HSE06 gives thallium cadmium chloride (Tl3Cd2Cl7) [I4/mmm] a density of 5.017 g/cm³, a mean distance to the nearest neighbour of 2.773 Å, a lattice constant a of 5.244 Å, a lattice constant c of 26.14 Å and a mean distance from the Tl site to its first shell of neighbours of 3.585 Å.
r2SCAN predicts that the La-Ni-Sn compound La2Ni3Sn [P-6m2] has a density of 7.281 g/cm³, a mean distance to the nearest neighbour of 2.676 Å, a lattice constant a of 4.265 Å, a lattice constant c of 8.290 Å and a mean distance from the Sn site to its 3 nearest neighbours of 2.462 Å.
r2SCAN predicts that HfTi3CN3 [Pm-3m] has a density of 7.620 g/cm³, a mean distance to the nearest neighbour of 2.172 Å, a lattice constant a of 4.344 Å and a mean distance from the Ti site to its 6 nearest neighbours of 2.172 Å.
PBEsol predicts that the Ti-Ru-Ag-Al compound Ti2RuAgAl2 [P-6m2] has a density of 6.543 g/cm³, a mean distance to the nearest neighbour of 2.518 Å, a lattice constant a of 4.435 Å, a lattice constant c of 5.343 Å and a mean distance from the Ru site to its 11 nearest neighbours of 2.730 Å.